{"formula": "[TiF₂(OH)₂(H₂O)₂]/[TiF₂(OH)₂(H₂O)₂]⁻ couple in aqueous solution", "xc": "PBE0-D3(BJ)/SMD//B3LYP-D4 with 12 explicit outer waters", "remark": "the method's mean absolute error on like measurements is 0.19 V", "standard half-cell reduction potential versus SHE [V]": -0.54}
{"formula": "aqueous [VOCl₂(H₂O)₃]/[VCl₂(OH)₂(H₂O)₂]⁻ redox couple", "xc": "ωB97M-V/SMD//B3LYP-D4 with 12 explicit outer waters", "remark": "the method's mean absolute error on like measurements is 0.19 V", "standard half-cell reduction potential versus SHE [V]": 0.32}
{"formula": "the aqueous half-reaction [Co(C3H4N2)(H2O)5]³⁺ + e⁻ ⇌ [Co(C3H4N2)(H2O)5]²⁺", "case": "ligand, in any protonation state: imidazole", "xc": "ωB97M-V/C-PCM//B3LYP-D4 with no outer waters and a literature proton hydration energy", "remark": "the same calculation in ωB97M-V/SMD missed its lab check; a species may have a lower form", "standard half-cell reduction potential versus SHE [V]": 3.06}